Calculated properties

* aluminum arsenide, +1.5% [001] uniaxial strain: HSE06@PBE theoretical band gap 2.09 eV; vs measured: unstrained AlAs (F-43m): band gap 2.16 eV (approximate)
* MoSe2Te2W (Cm), +2.4% [010] uniaxial strain: DFT (LDA) theoretical band gap 0.69 eV